Simulation summary

ordered Ge0.5Sn2.5N4 (space group Pm); PET-OMAD-S (machine-learned potential); ΔHf: 0.16 eV per atom
AuAg (space group R-3m); SCAN (remark: doubtful: it includes the strain energy of another functional's geometry); ΔHf: -0.06 eV per atom; vs lab value: Ag0.5Au0.5 (alloy, Fm-3m): formation enthalpy = -0.95 kcal/mol (solid solution)